Calculated properties

When Sr2NiGa5Si in Amm2, no. 38 is calculated with r²SCAN, the volumetric mass density is 5.61 g/cc, the energy relative to competing phases is 58 meV atom⁻¹, the cohesion energy is 3.49 eV per atom and the density of states at the Fermi level is 0.34 per eV per atom.